SiO2(101) (α-cristobalite, 4.9 single silanols/nm²), band of the bend of CH bonded to two C and Ir (the 4th highest in wavenumber of 5 such; 2 modes per cell) at the reacting site after the step O-H* + Ir(MeCp)(chd) → O-Ir(chd)* + MeCpH (chd = 1,3-cyclohexadiene), 1.6 nm² cell by PBEsol (remark: such values missed their lab check in r2SCAN+rVV10; the product may have lower forms) => harmonic wavenumber (intensity-weighted mean) 867 cm-1
(0001) face of beta-Si3N4 carrying 6.0 NH2 sites and 6.0 NH sites per nm², band of the Ru-C stretch of CH bonded to two C and Ru (mixed with the Ru-C stretch of C bonded to three C and Ru; one mode per cell) at the reacting site after the step N-H* + Ru(EtCp)(dmpd) → N-Ru(EtCp)* + Hdmpd (dmpd = 2,4-dimethylpentadienyl), 1.5 nm² cell by r2SCAN+rVV10 (remark: such values missed their lab check in r2SCAN+rVV10; the product may have lower forms; less sure, as it couples to atoms that were held) => harmonic wavenumber 470 cm-1, harmonic wavenumber with D in place of H 438 cm-1
aluminum nitride (AlN), O-on-N substitution neighboring a B-on-Al substitution, charge -1, C1 but nearly Cs symmetry, local vibrational mode: the only one, in a phonon gap by PBEsol at r2SCAN's lattice (remark: its lab check passed, but had no case like this) => harmonic wavenumber 607 cm-1
OH-terminated monoclinic HfO2(001) (7.6 bridging OH nm⁻²), band of the O-H stretch of hydrogen-bonded OH bonded to two Hf (the higher in wavenumber of 2 such; one mode per cell) at the reacting site after the step O-H* + MoO2Cl2 → O-MoO2Cl* + HCl, 1.1 nm² cell by rev-vdW-DF2 (remark: such values missed their lab check in r2SCAN+rVV10; the product may have lower forms) => harmonic wavenumber 3152 cm-1
H-terminated Si(110) (apart from the reaction site), band of the bend of GeH bonded to Ge and two Si (2 modes per cell) at the reacting site before the step Br* + H* → HBr(g) (at two bonded surface atoms (Ge-Br and Ge-H)), 1.3 nm² cell by r2SCAN+rVV10 => harmonic wavenumber (intensity-weighted mean) 573 cm-1, harmonic wavenumber with D in place of H 411 cm-1